First-principles data

At the r²SCAN on HSE06 geometries level, the antimony–vacancy pair (V_Ge–Sb_Ge) in Ge (at the measured lattice, charge 0, spin 1/2, about Cs symmetry, nucleus: Ge with 3 Ge at 2.47 to 2.57 Å, 3.64 Å from the atom with the most spin, mean of 2 alike) shows a spin-up minus spin-down electron count in the atom's Voronoi cell of 0.011 electrons.

At the HSE06 level, the tungsten–scandium complex (W_Hf–Sc_Hf) in ordered Hf0.5Zr0.5O2 [Pc] (chemically ordered alloy, most stable configuration at every charge state) (remark: not checked against measurements) shows a V_rel (q = 0) of -4.0 Å^3.